DFT results

When Ba:HfO2 in the antipolar Pbca phase, 3.12 cation% Ba, with compensating V_O on 1.56% of O sites (clamped to the polar phase's (111) plane at 0% biaxial strain, in its own lowest orientation, one quasi-random Hf31BaO63 cell) is calculated with DFT (r2SCAN) (remark: not checked against measurements), the energy relative to the polar Pca21 film is -16.6 meV per formula unit.
When gaseous ZnCl(NMe2) (name: chloro(dimethylamido)zinc) is calculated with ωB97M-V//ωB97X-D3(BJ), the Zn 4s share of the extra electron's orbital in the relaxed anion is 53 %, the Cl 3p share of the extra electron's orbital in the relaxed anion is 9 %, the N 2p share of the extra electron's orbital in the relaxed anion is 6 %, the N 2s share of the extra electron's orbital in the relaxed anion is 4 %, the share of the extra electron's orbital in the relaxed anion that lies outside the free atoms' occupied shells is 23 % and the root-mean-square radius of the extra electron's orbital in the relaxed anion is 2.1 Å.
When a Ni-for-Ga substitution in monoclinic gallia (charge -1, spin 1, on the Ga site with 6 O at a mean 2.00 Å, about Cs symmetry, nucleus: O with 3 Ga at 1.84 to 2.03 Å and 1 Ni at 2.06 Å, 2.06 Å from the atom with the most spin) is calculated with hybrid DFT (HSE06), the principal ¹⁷O hyperfine value (smallest in size) is -15.1 MHz, the principal ¹⁷O hyperfine value (middle in size) is -15.1 MHz, the principal ¹⁷O hyperfine value (largest in size) is -28.5 MHz and the core-polarization part of the isotropic ¹⁷O hyperfine coupling is 2.76 MHz.
We ran PBE0-D3(BJ) on r2SCAN+rVV10 geometries on the reaction Si-H + HF → Si-F + H2 of one molecule with one Si-H bond in silicon-rich hydrogenated amorphous silicon nitride (SiN:H) with 13% H (modelled as Si52N56H16) (at one 1.47 Å bond picked for a low transition state, with the attacked Si bonded to 1 H and 3 N, and the leaving H to 1 Si) (remark: the same calculation in r2SCAN+rVV10 missed its lab check on reaction energies; the glass is a bond-switching model) and found that its reaction energy (from the free gas and the empty glass, with the by-product removed to the gas, negative if favourable) is -1.21 eV.
We ran a collision-limit estimate on r2SCAN-D4//PBE0-D3(BJ) on the gas-phase reaction GaH2(SH) → GaH2 + SH (remark: not checked against measurements) and found that its log10 of an upper bound on the high-pressure rate constant in s⁻¹ (200 °C) is -22.8, its log10 of an upper bound on the high-pressure rate constant in s⁻¹ (300 °C) is -15.8 and its log10 of an upper bound on the high-pressure rate constant in s⁻¹ (400 °C) is -10.9.
We ran transition-state theory on ωB97M-V//r2SCAN+rVV10 on bis(cyclopentadienyl)dihydridomolybdenum adsorbed on a full inhibitor layer of (dimethylamino)trimethylsilane (bound by SiMe3(NMe2) + H* → SiC3H9* + C2H7N; 2.7 per nm²) on amorphous Al2O3 with 7.2 OH/nm² (1.11 nm² cell) (remark: not checked against measurements; one patch of a glass that a learned potential made; the slab has a lower form; with estimated vibrations) and found that its Arrhenius activation energy of molecular desorption (250 °C) is 0.65 eV, its log10 of the rate constant of molecular desorption in s⁻¹ (150 °C) is 9.2, its log10 of the rate constant of molecular desorption in s⁻¹ (250 °C) is 10.8 and its log10 of the rate constant of molecular desorption in s⁻¹ (350 °C) is 11.7.
When the reaction Nb-O + H2O → Nb-OH + H-O of one molecule with one Nb-O bond in a-Nb2O5 (at one 2.05 Å bond picked as typical, with the attacked Nb bonded to 7 O, and the leaving O to 2 Nb at an angle of 110° to the bond) is calculated with PBE0-D3(BJ) on r2SCAN+rVV10 geometries (remark: a learned potential made the glass), the theoretical gap of the cell at Γ (before the molecule comes) is 4.86 eV and the theoretical gap of the cell at Γ (with the molecule beside it, before it reacts) is 4.85 eV.
We ran RPBE on a pair made of a P-for-Se substitution and a Se monovacancy in 2H-tungsten(IV) selenide (P6_3/mmc) (2H polytype, at the measured lattice, charge 0, C3v symmetry) and found that its mean distance from P to 3 W neighbours (for the defect's P) is 2.374 Å.
When a Co substitutional in diamond cubic elemental silicon (charge +1, no free-carrier scattering, 1e20 defects/cm³) is calculated with r2SCAN + T-matrix and Boltzmann transport (remark: this method missed its lab check on dopants that give free carriers), the mean phonon-defect scattering rate from the force-constant change alone (1 THz) is 0.088 ns⁻¹, the mean phonon-defect scattering rate from the force-constant change alone (1.5 THz) is 0.44 ns⁻¹, the mean phonon-defect scattering rate from the force-constant change alone (2 THz) is 1.4 ns⁻¹, the mean phonon-defect scattering rate from the force-constant change alone (3 THz) is 7.7 ns⁻¹, the mean phonon-defect scattering rate from the force-constant change alone (4 THz) is 72 ns⁻¹ and the mean phonon-defect scattering rate from the force-constant change alone (6 THz) is 89 ns⁻¹.
When an In atom (with a share of the trapped electrons; neighbours O at 2.16, 2.17 and 2.32 Å; nearest metal In at 2.93 Å; 1.85 Å from the defect) at an O vacancy (charge 0; the missing O was bonded to 2 In and 1 Ga; nearest metals In at 1.8 Å, In at 2.3 Å, Ga at 3.0 Å, Ga at 3.1 Å and Ga at 3.3 Å) in non-crystalline In-Ga oxide of metal composition In:Ga = 1:1 is calculated with r2SCAN ΔSCF (remark: not checked against measurements; a learned potential made the glass), the core-level In 3d binding-energy shift (relative to its element's mean in the defect-free film) is -0.46 eV.
When hydrogen interstitial (H_i) in a-In-Ga-Zn-O with In:Ga:Zn = 1:2:1 (171-atom sample no. 3, Fermi level at the conduction band minimum, against ½H2) is calculated with DD-PBE0 (remark: a learned potential made the glass; the activation energy is too high, to judge by measurements), the lowest formation energy plus long-range migration barrier (charge +1) is 1.07 eV.
When the gas-phase unimolecular decomposition of the BF(NH2) cation to B(NH2) + F⁺ is calculated with ωB97M-V//ωB97X-D3(BJ) (remark: not checked against measurements), the dissociation energy at 0 K is 15.84 eV.
When MoF4* → MoF3* + F* on the Si-terminated Mo3Si(110) surface is calculated with harmonic transition-state theory on rev-vdW-DF2 (remark: this method missed its lab check on barriers; a bond is so stretched that an adsorbate may be little more than its pieces), the log10 of the forward rate constant in s⁻¹ (200 °C) is 11.2, the log10 of the forward rate constant in s⁻¹ (300 °C) is 11.5 and the log10 of the forward rate constant in s⁻¹ (400 °C) is 11.6.
We ran transition-state theory on rev-vdW-DF2//r2SCAN+rVV10 on the reaction Mo(CO)6 → Mo(CO)5* + CO on amorphous InGaZnO4 with 6.9 OH per nm² (1.16 nm² cell, gas at 10 Pa) (remark: this method missed its lab check on sticking probabilities; one patch of a glass that a learned potential made; the slab has a lower form) and found that its log10 of the net rate per site in s⁻¹, ignoring competing reactions (150 °C) is -7.6, its log10 of the net rate per site in s⁻¹, ignoring competing reactions (250 °C) is -6.2, its log10 of the net rate per site in s⁻¹, ignoring competing reactions (350 °C) is -5.2 and its log10 of the net rate per site in s⁻¹, ignoring competing reactions (450 °C) is -4.5.
We ran scalar-relativistic r2SCAN on a single gas-phase pair of neutral La and Hf atoms (lowest electronic state found, spin-unrestricted) and found that its net number of unpaired spins (0.4 Å apart) is 1, its net number of unpaired spins (0.45 Å apart) is 1, its net number of unpaired spins (0.5 Å apart) is 1, its net number of unpaired spins (0.6 Å apart) is 1, its net number of unpaired spins (0.9 Å apart) is 1 and its net number of unpaired spins (1 Å apart) is 1.
We ran PW6B95-D3(BJ)//ωB97X-D3(BJ) on the gas-phase protolysis CoCp2 + CH3OH → Co(CH3O)Cp + CpH (remark: the same calculation in ωB97M-V missed its lab check on activation energies; the saddle lies below the separated products) and found that its activation enthalpy at 298 K (from separated reactants, quartet path) is 80.9 kJ/mol.
We ran RPBE//r2SCAN+rVV10 on the reaction Rh* + 2 Hacac(g) → Rh(acac)2(g) + H2(g) at the added Rh atom (originally bonded to 3 Rh) on Rh(111) carrying one adatom (1.55 nm² cell) (remark: not checked against measurements; its electronic state is in doubt; r2SCAN+rVV10's magnetism here may be an artefact) and found that its overall reaction energy per atom removed is 0.57 eV.
When an In atom (bonded to 6 O at 2.10 to 2.43 Å) in non-crystalline In–Ga–Zn oxide with [In]:[Ga]:[Zn] = 10:1:1 (defect-free, quenched sample 3) is calculated with DFT (r2SCAN) (remark: such values missed their lab check, which had only other elements; a learned potential made the glass), the quadrupole coupling C_Q of ¹¹⁵In is 254 MHz and the field-gradient asymmetry η is 0.41.
When MoSi2 (I4/mmm) (C11b structure, under a constant hydrostatic tension of 2 GPa, in tension along [100], other stresses relaxed, stress and strain counted from the hydrostatic state) is calculated with DFT (r2SCAN), the distance between the Si-Si neighbours that the load stretches most (at 0% tensile strain) is 2.638 Å, the distance between the Si-Si neighbours that the load stretches most (at 1% tensile strain) is 2.645 Å, the distance between the Si-Si neighbours that the load stretches most (at 2.5% tensile strain) is 2.656 Å, the distance between the Si-Si neighbours that the load stretches most (at 5% tensile strain) is 2.676 Å, the distance between the Si-Si neighbours that the load stretches most (at 7.5% tensile strain) is 2.697 Å and the distance between the Si-Si neighbours that the load stretches most (at 10% tensile strain) is 2.719 Å.
We ran DFT (PBEsol) on cubic indium sesquioxide and found that its distance from O to In (the 4th nearest In) is 2.23 Å and its stretching force constant between O and In (the 4th nearest In) is 3.3 eV/Å².
When NH2 adsorbed on Ru(0001) precovered with 1.3 PhEt per nm² (1.59 nm² cell, PhEt: ethylbenzene) is calculated with r2SCAN+rVV10//rev-vdW-DF2 (remark: the same calculation in rev-vdW-DF2 missed its lab check on clean surfaces), the formation energy (against NH3(g) and H2(g)) is -0.62 eV.
When an interstitial In atom in amorphous SiOC with 9% C and no H (charge +1, mean over cells) is calculated with DFT (r2SCAN) (remark: the glass is a bond-switching model), the Bader charge of In (at the transition state of migration) is 0.91 e, the net spin moment (at the transition state of migration) is 0 μB, the distance from In to its nearest atom (at the transition state of migration) is 2.47 Å and the strain energy of the glass (at the transition state of migration) is 0.67 eV.
We ran HSE06 ΔSCF on r2SCAN geometries on a Ga atom (neighbours O at 1.84, 1.85 and 1.87 Å; H at 1.59 Å; nearest metal Ga at 3.08 Å; 1.59 Å from the defect) at an O vacancy holding two H (charge 0; as two H on metals; the missing O was bonded to 2 In and 1 Ga; nearest metals Ga at 1.8 Å, In at 2.1 Å, In at 2.4 Å, Ga at 3.4 Å and Zn at 3.5 Å) in non-crystalline In–Ga–Zn oxide with [In]:[Ga]:[Zn] = 3:1:2 (remark: not checked against measurements; a learned potential made the glass) and found that its core-level Ga 2p binding-energy shift (relative to its element's mean in the defect-free film) is 0.40 eV.
When the surface reaction MoO2Br_ads → MoOBr_ads + O_ads on single-crystal Mo(111) is calculated with RPBE//rev-vdW-DF2 (remark: this method puts whole depositions too far uphill), the reaction energy (each species adsorbed separately) is 0.41 eV.